a-SiCN:H (39 at.% H, Si36N22C28H54), reaction Si-CH3 + CH3OH → Si-OCH3 + CH4 of one molecule with one Si-CH3 bond, at one 1.86 Å bond picked for a low transition state, with the attacked Si bonded to 2 N and 2 C, and the leaving C to 3 H and 1 Si at angles of 110°, 111° and 112° to the bond; rev-vdW-DF2 on r2SCAN+rVV10 geometries (remark: not checked against measurements; the glass is a bond-switching model); pre-reactive complex energy relative to the separated reactants (free molecule and empty glass): -0.43 eV